First-principles data

O₃SiZn (Ibam, no. 72), point defect S_{O} (site 1 of 3), 1 of 24 replaced by GGA-PBEsol -> substitution energy 2.79 eV
CuPtTaZn (F4̄3m, no. 216), point defect Mn_{Pt}, 1 of 8 replaced by r²SCAN -> substitution energy 2.16 eV
AsKSe₂ (Cc, no. 9), point defect S_{Se} (site 2 of 4), 1 of 16 replaced by AM05 (remark: doubtful: it includes the strain energy of another functional's geometry) -> substitution energy -0.01 eV
Ti2Ta2Ru3Cu (R3m), Pt substituting for Cu, 1 in 4 by r²SCAN -> substitution energy -1.00 eV
As₄BeMgSn₂ (I4̄, no. 82), point defect Sr_{Mg}, 1 of 4 replaced by HSE (remark: doubtful: it includes the strain energy of another functional's geometry) -> substitution energy 0.71 eV
O₃SnSr (Imma, no. 74), point defect Re_{Sr}, 1 of 8 replaced by r²SCAN+rVV10 (remark: doubtful: it includes the strain energy of another functional's geometry) -> substitution energy 9.60 eV
In4PAs2Sb (I-4), N substituting for As (site 2 of 2), 1 in 8 by GGA-PBEsol -> substitution energy 1.62 eV
B₄CaV (P6/mmm, no. 191), point defect Nb_{V}, 1 of 4 replaced by MACE-MPA-0 (machine-learned potential) -> substitution energy -0.64 eV
Ni₂SbTe₃ (P3̄m1, no. 164), point defect Ga_{Ni} (next to 6 Te), 1 of 12 replaced by HSE -> substitution energy 0.37 eV
HfMgZn₂ (Fm3̄m, no. 225), point defect Cd_{Mg}, 1 of 8 replaced by GGA-PBEsol -> substitution energy 0.34 eV
FeGa₂Zr₆ (P6̄2m, no. 189), point defect Ge_{Ga}, 1 of 6 replaced by r²SCAN -> substitution energy -0.65 eV
akimotoite (MgO₃Si) (R3̄, no. 148), point defect Te_{Si}, 1 of 8 replaced by r²SCAN -> substitution energy 8.57 eV
In₄MgMnS₈ (R3m, no. 160), point defect Cl_{S} (next to 3 In and 1 Mg), 1 of 16 replaced by r²SCAN+rVV10 (remark: not the ground state; doubtful: it includes the strain energy of another functional's geometry) -> substitution energy 0.18 eV
ScZrIn (P63/mmc), Zn substituting for In, 1 in 12 by HSE (remark: doubtful: the cells may differ in a second way, such as a distortion that only some of them made, so their differences needn't come from the stated change) -> substitution energy 0.44 eV
HfW₂ (P6₃/mmc, no. 194), point defect Re_{W} (6-fold site), 1 of 24 replaced by SCAN+rVV10 (remark: doubtful: it includes the strain energy of another functional's geometry) -> substitution energy -0.75 eV
ZrSn3S4Se4 (C2/m), Sb substituting for S (next to 3 Sn), 1 in 8 by HSE -> substitution energy 1.07 eV
CaCu₂O₄Sb₂Se₂ (P1̄, no. 2), point defect As_{Se}, 1 of 8 replaced by rVV10 (remark: doubtful) -> substitution energy 0.86 eV
orthorhombic Ba₂In₂O₅, point defect Ge_{In} (6-fold site), 1 of 8 replaced by HSE (remark: doubtful: it includes the strain energy of another functional's geometry) -> substitution energy 1.07 eV
Ca2Pd3AgSb4 (C222), Zn substituting for Pd (5-fold site), 1 in 9 by HSE -> substitution energy 1.13 eV
γ-CMo, point defect Bi_{Mo}, 1 of 18 replaced by r²SCAN -> substitution energy 7.66 eV
Hf₃S₂SeTe₃ (Cm, no. 8), point defect Ta_{Hf} (next to 2 S, 1 Se and 3 Te), 1 of 9 replaced by r²SCAN+D3(BJ) -> substitution energy 2.25 eV
Y4CS3 (I4/mmm), I substituting for S (site 1 of 2), 1 in 12 by PET-MAD-S 1.6 (machine-learned potential) -> substitution energy 3.55 eV
Cd₅MgS₂Se₄ (R3, no. 146), point defect As_{Se} (next to 3 Cd and 1 Mg), 1 of 8 replaced by HSE -> substitution energy 2.54 eV
H₆Li₄Os (R3̄c, no. 167), point defect Rh_{Os}, 1 of 4 replaced by PET-OMat-S (machine-learned potential) -> substitution energy 0.08 eV